Compound, System, Method, Remark, ⁶⁷Zn quadrupole coupling constant (C_Q) [MHz]
amorphous InGaZnO4 of low density (5.53 g/cm³), "Zn atom (bonded to 3 O; to 4 O without the defect; 3.77 Å from the defect) at interstitial H (charge -1; as a hydroxyl; nearest metals Ga at 2.4 Å, Ga at 2.5 Å, Zn at 2.5 Å, Zn at 2.7 Å and In at 2.9 Å)", HSE06 on r2SCAN geometries, "such values missed their lab check; a learned potential made the glass; metals trap two of the electrons, and in HSE06 such forms are almost never as stable as charge +1; includes a lasting rearrangement of the glass", 44.1